Rb<sub>4</sub>NaInLi<sub>2</sub>Te<sub>4</sub> (space group I-42m) by HSE06 hybrid DFT -> computed minimum direct energy gap 1.887 eV, harmonic average of the effective mass of holes over crystal directions 0.652 m₀
AgSc4AlSe8 (space group P-42m), -2.4% uniaxial strain along [100] by DD-r2SCANH -> computed minimum direct energy gap 2.886 eV